Simulation summary

According to r2SCAN+rVV10, Re substituting for Ni in L12 Ni3Ge (Pm-3m) (1 in 24) has an energy of substitution of 1.75 eV.
At the r2SCAN level, a carbon-on-germanium substitution in ordered Sn0.125Ge0.125Si0.75 (Amm2) (site fraction 1/4) shows an energy of substitution of 1.94 eV.
At the r2SCAN level, a cobalt-on-manganese substitution in VMoMn4 (F-43m) (site fraction 1/16) shows an energy of substitution of -0.13 eV.
At the HSE06 level, a phosphorus-on-oxygen substitution (3-fold site) in Mg3V2O8 (R-3m) (site fraction 1/32) shows an energy of substitution of 6.49 eV.
At the PET-OMat-S (machine-learned potential) level, an aluminum-on-germanium substitution in Zr5SnGe2 (Fmmm) (site fraction 1/8) shows an energy of substitution of 1.17 eV.
At the MS-PBEl level, a lead-on-gallium substitution in GaAl5 (P-3m1) (site fraction 1/4) shows an energy of substitution of 1.23 eV.
At the r2SCAN+SOC level, a boron-on-silicon substitution (site 1 of 6) in SnSi6C4Ge3 (P1) (site fraction 1/18) (remark: doubtful: it includes the strain energy of another functional's geometry) shows an energy of substitution of 1.55 eV.
At the r2SCAN level, a bismuth-on-antimony substitution in Ba3MnSb2O9 (P-3m1) (site fraction 1/4) (remark: doubtful) shows an energy of substitution of 1.35 eV.
At the WC level, a barium-on-strontium substitution in Sr2CaAl9 (R-3m) (site fraction 1/8) (remark: doubtful: it includes the strain energy of another functional's geometry) shows an energy of substitution of 0.20 eV.
At the PET-OMat-S (machine-learned potential) level, an iridium-on-copper substitution in cubic Cu3N (site fraction 1/24) shows an energy of substitution of 1.60 eV.
According to r2SCAN, Sn substituting for Si (next to 10 Mo) in WMo9Ge4Si2 (P1) (1 in 4) has an energy of substitution of 1.88 eV.
At the PBEsol level, a cadmium-on-gold substitution in Ba2LaAu (P4mm) (site fraction 1/8) shows an energy of substitution of 0.91 eV.
At the r2SCAN+SOC level, a tellurium-on-antimony substitution in NaMgSb (P4/nmm) (site fraction 1/16) (remark: doubtful: it includes the strain energy of another functional's geometry) shows an energy of substitution of 0.19 eV.
According to HSE06, a lutetium-on-uranium substitution in UV2 (Fd-3m) (site fraction 1/8) has an energy of substitution of 0.83 eV.
According to r2SCAN, a platinum-on-tin substitution in RuSn2 (I4/mcm) (site fraction 1/16) has an energy of substitution of 0.61 eV.
According to SCAN+rVV10, a bromine-on-selenium substitution in Sb4S2SeTe3 (P1) (site fraction 1/4) (remark: doubtful) has an energy of substitution of -0.27 eV.
At the HSE06 level, As substituting for Ge (site 6 of 9) in Ge9Si7 (P3m1) (1 in 27) (remark: doubtful: it includes the strain energy of another functional's geometry) shows an energy of substitution of 0.69 eV.
According to HSE06, an iron-on-cobalt substitution (next to 6 Al, 2 Co and 4 Ta) in Ta2Co3Al3 (P-4m2) (site fraction 1/12) (remark: doubtful: the cell isn't fully relaxed) has an energy of substitution of 0.43 eV.
According to PBEsol, a niobium-on-tantalum substitution (next to 2 Ta and 6 W) in Ta3W13 (Amm2) (site fraction 1/6) has an energy of substitution of 0.08 eV.
According to mBEEF, a chromium-on-cobalt substitution in fluorite-type CoSi2 (Fm-3m) (site fraction 1/8) (remark: doubtful: it includes the strain energy of another functional's geometry) has an energy of substitution of 2.41 eV.
At the r2SCAN level, a germanium-on-bismuth substitution (site 2 of 2) in LaY5Bi6 (C2/m) (site fraction 1/18) shows an energy of substitution of 0.75 eV.
At the HSE06 level, a platinum-on-ruthenium substitution in MgRu2Ge2 (P4/mbm) (site fraction 1/12) (remark: doubtful: it includes the strain energy of another functional's geometry) shows an energy of substitution of -0.04 eV.
According to r2SCAN+rVV10+SOC, Au substituting for Hg in Ag2HgSiS4 (Pmn21) (1 in 4) (remark: doubtful: it includes the strain energy of another functional's geometry) has an energy of substitution of 1.24 eV.
According to SevenNet-l3i5 (machine-learned potential), Zn substituting for Ga (site 2 of 4) in Ga4Te3S (P-3m1) (1 in 24) (remark: doubtful: it includes the strain energy of another functional's geometry) has an energy of substitution of 0.52 eV.
At the mBEEF level, a selenium-on-sulfur substitution in rhombohedral β-CuCNS (site fraction 1/8) (remark: doubtful: it includes the strain energy of another functional's geometry) shows an energy of substitution of 0.51 eV.
At the vdW-DF level, a lead-on-indium substitution (site 3 of 5) in In5Ga2P7 (P1) (site fraction 1/10) (remark: doubtful: it includes the strain energy of another functional's geometry) shows an energy of substitution of 1.35 eV.
According to HSE06, a phosphorus-on-carbon substitution (next to 6 Ti) in HfTi4C2N3 (R3m) (site fraction 1/8) has an energy of substitution of 1.80 eV.
According to PBEsol, a silver-on-magnesium substitution in MgLaPt (P4/nmm) (site fraction 1/8) has an energy of substitution of 0.01 eV.
According to HSE06, a nitrogen-on-carbon substitution (next to 4 Si) in ordered Ge1.5Si5.5C (P1) (site fraction 1/4) has an energy of substitution of -0.83 eV.
At the PET-OMat-S (machine-learned potential) level, a palladium-on-gallium substitution in zincblende GaP (F-43m) (site fraction 1/27) shows an energy of substitution of 1.65 eV.
At the PET-OMAD-S (machine-learned potential) level, a germanium-on-silicon substitution in SrIrSi (P2_13) (site fraction 1/8) shows an energy of substitution of 0.39 eV.
At the r2SCAN level, a carbon-on-arsenic substitution (site 6 of 6) in GaAl3B2As6 (P3m1) (site fraction 1/18) shows an energy of substitution of 1.36 eV.